Calculated properties

compound & symmetry & system & theory & result \\
\hline
LaPtMnGe2 & P4/nmm & - & GGA-PBE & largest spin moment on one atom 2.850 μB \\
LiInCl4 & R-3m & at 4 gigapascals & HSE06@PBE & computed smallest direct gap 4.017 eV \\